HSE06 hybrid DFT gives extra O atom at an interstitial site near the amorphous HfO$_{2}$/amorphous InGaZnO$_{4}$ interface (0.7 Å past interface 1 into the amorphous InGaZnO$_{4}$, for q = +1 bound to 1 In + 1 O, for q = -2 bound to 1 Ga + 1 In + 1 Zn) (remark: one site in one model; shallow levels aren't counted; includes a wider rearrangement of the stack; the defect moves or rebonds away from this site; its depth differs with its charge) a stable charge state at the VBM of amorphous InGaZnO$_{4}$ of 1 e and a most stable charge state when E$_{F}$ lies at the CBM of a-InGaZnO$_{4}$ of -2 e.
r²SCAN with HSE06 band edges + a polaron self-interaction correction predicts that a Ca substitutional on Ti in tetragonal BaTiO$_{3}$ (remark: the perfect host is probably unstable at 0 K; a charge may not be stable; such peaks were too low in GaN) has a PL band maximum ħω_max for radiative capture of a CBM electron in charge state -1 of 1.92 eV.
r²SCAN-D4/SMD//B3LYP-D4 with 12 explicit outer waters predicts that the acid dissociation equilibrium [Co(C$_{2}$H$_{7}$NO)(H$_{2}$O)$_{4}$]³⁺ ⇌ [Co(C$_{2}$H$_{6}$NO)(H$_{2}$O)$_{4}$]²⁺ + H⁺ in water (ligand, in any protonation state: ethanolamine) (remark: the same calculation in ωB97M-V/SMD missed its lab check; the method's mean absolute error on like measurements is 2.6 log units) has a pKa (25 °C) of 0.4.
r²SCAN+rVV10 gives perovskite SrTiO$_{3}$ with 1 In and 1 Nb both substituting for Ti per 8 formula units (relaxed to zero stress, lowest-energy configuration sampled, SG P1) (remark: not checked against measurements) an ECN of Ti of 5.7, a max. Ti displacement from ideal site of 0.13 Å, an average distance from Nb to its bonded neighbors of 1.971 Å, a d$_{min}$ of Nb bonds of 1.919 Å, an ECN of Nb of 5.9 and a max. Nb displacement from ideal site of 0.05 Å.
binary-encounter-Bethe (BEB) theory on G0W0 levels//ωB97X-D3(BJ) gives gaseous SiMe3(StBu) (name: (tert-butanethiolato)trimethylsilane) (remark: not checked against measurements) an electron-impact ionisation rate coefficient for Maxwellian electrons at kT = 2 eV of 8.2e-16 m³/s, an electron-impact ionisation rate coefficient for Maxwellian electrons at kT = 3 eV of 6.4e-15 m³/s, an electron-impact ionisation rate coefficient for Maxwellian electrons at kT = 5 eV of 4.1e-14 m³/s and an electron-impact ionisation rate coefficient for Maxwellian electrons at kT = 10 eV of 2.1e-13 m³/s.
LAK on r²SCAN geometries predicts that Sn-doped InSb (F-43m, 9.0×10²⁰ cm⁻³, 6.25% of In sites substituted) (periodically arranged neutral impurities, cell dimensions from r2SCAN+rVV10 for the undoped crystal, no spin-orbit interaction) (remark: not checked against measurements) has a spectral weight of the unfolded band at the Fermi surface of 66 %, a tin admixture in the band at the Fermi energy of 12 % and a host band weight on the substitution site before doping (at the Fermi surface) of 3.2 %.
optB88-vdW//rev-vdW-DF2 gives Rh(acac)3* on Al/Rh-terminated RhAl(110) (acac: acetylacetonate) (remark: the same calculation in rev-vdW-DF2 missed its lab check) an adsorption energy ΔE$_{ads}$ (exothermic negative) of -1.60 eV.
DD-PBE0 on HSE06 geometries predicts that the La–Ta complex ($\mathrm{La_{Hf}}$–$\mathrm{Ta_{Hf}}$) in o-HfO$_{2}$ (space group Pca2$_{1}$) (charge -1, spin 1/2, about C1 symmetry, nucleus: O with 1 Ta at 2.13 Å and 3 Hf at 2.14 to 2.23 Å, 2.13 Å from the atom with the most spin) (remark: the electron may be partly the host's own) has a Fermi contact hyperfine coupling a$_{iso}$ of ¹⁷O of -1.27 MHz, an anisotropic ¹⁷O hyperfine coupling constant b (A∥ = a + 2b) of -3.81 MHz, a ¹⁷O nuclear quadrupole coupling e²Qq/h of -1.41 MHz and a spin density integrated over the atom's Voronoi cell of 0.035 electrons.